First-principles data

compound	system	method	remark	result
Si(100)-(2×1), with one F on each dimer atom	C atom (bonded to H and 2 C; one of 3 alike) of intact adsorbed pyridine, coverage 0.85 per nm²	r2SCAN+rVV10	at best metastable, as a reacted form is lower	d(C–H) 1.08 Å; shortest C–C bond 1.38 Å; maximum bond distance r_max(C–C) 1.39 Å; height relative to the topmost heavy atom of the surface before adsorption 2.4 Å
Mo(110)-(2×1)-O (θ = 1/2, 3-fold hollow sites)	C atom (bonded to H and 2 C; one of 5 alike) of intact adsorbed benzaldehyde, 0.89 nm⁻² coverage	r2SCAN+rVV10	-	d(C–H) 1.08 Å; C–C bond length 1.39 Å; height relative to the topmost heavy atom of the surface before adsorption 3.0 Å
gaseous ethylbenzene (PhEt)	C atom (bonded to 2 H and 2 C), isolated molecule	r2SCAN+rVV10	-	d(C–H) 1.09 Å; shortest C–C bond 1.50 Å; maximum bond distance r_max(C–C) 1.53 Å
Ir(111), with a quarter layer of O in fcc hollows (2×2)	C atom (in C2H5O; bonded to 3 H and C) of reacted Si(OEt)4 (split into C6H15O3Si (on Ir and O) and C2H5O (on Ir)), coverage 0.98 per nm²	r2SCAN+rVV10	other products may be lower	d(C–H) 1.09 Å; C–C bond length 1.52 Å; height relative to the topmost heavy atom of the surface before adsorption 2.2 Å
Ru(0001) with a quarter monolayer of atomic oxygen adsorbed at hcp hollows in a (2×2) arrangement	C atom (bonded to H and 2 C; one of 3 alike) of intact adsorbed pyridine, 0.99 nm⁻² coverage	r2SCAN+rVV10	-	d(C–H) 1.08 Å; shortest C–C bond 1.38 Å; maximum bond distance r_max(C–C) 1.39 Å; height relative to the topmost heavy atom of the surface before adsorption 3.1 Å
amorphous SiO2 with 4.1 OH groups/nm²	C atom (in C11H24N3Zr; bonded to H, 2 C and Zr; one of 5 alike) of reacted ZrCp(NMe2)3 (turned into C11H24N3Zr (with H from the slab, on O)), 0.69 nm⁻² coverage	r2SCAN+rVV10	one small patch, and a learned potential made the glass; the surface is metastable, as it has a lower form; other products may be lower	d(C–H) 1.08 Å; C–C bond length 1.41 Å; d(C–Zr) 2.55 Å; height relative to the topmost heavy atom of the surface before adsorption 4.2 Å
gaseous triethoxyborane (B(OEt)3)	C atom (bonded to 3 H and C; one of 3 alike), gas phase, single molecule	r2SCAN+rVV10	-	d(C–H) 1.09 Å; C–C bond length 1.51 Å
pristine RuAl (110) facet	C atom (bonded to H and 2 C, and to Ru of the surface; one of 2 alike) of intact adsorbed thiophene, 1.00 nm⁻² coverage	r2SCAN+rVV10	at best metastable, as a reacted form is lower	d(C–H) 1.09 Å; shortest C–C bond 1.43 Å; maximum bond distance r_max(C–C) 1.47 Å; adsorbate–surface C–Ru bond length 2.17 Å; height relative to the topmost heavy atom of the surface before adsorption 2.1 Å
monoclinic ZrO2(-111) hydroxylated to 4.5 bridged OH groups/nm²	C atom (in C2H5S; bonded to 2 H, C and S) of the adsorbed product of the step OH* + EtSH → SEt* + H2O, 0.75 nm⁻² coverage	r2SCAN+rVV10	the product may have lower forms	d(C–H) 1.09 Å; C–C bond length 1.52 Å; d(C–S) 1.83 Å; height relative to the topmost heavy atom of the surface before adsorption 1.7 Å
gaseous tetraethoxozirconium (Zr(OEt)4)	C atom (bonded to 3 H and C; one of 4 alike), gas phase, single molecule	r2SCAN+rVV10	-	d(C–H) 1.09 Å; C–C bond length 1.52 Å
β-Si3N4(0001) with 6.0 NH2 and 6.0 NH per nm²	C atom (in C3H7Cl2Si; bonded to 3 H and C) of the adsorbed product of the step N-H* + Si(nPr)Cl3 → N-Si(nPr)Cl2* + HCl, coverage 0.67 per nm²	r2SCAN+rVV10	the product may have lower forms	d(C–H) 1.09 Å; C–C bond length 1.52 Å; height relative to the topmost heavy atom of the surface before adsorption 2.8 Å
gaseous N,N'-diisopropylformamidine (HiPr-fmd)	C atom (bonded to H, N and 2 C; C-N 1.45 Å, C-C 1.52 to 1.53 Å), gas phase, single molecule	r2SCAN+rVV10	-	d(C–H) 1.11 Å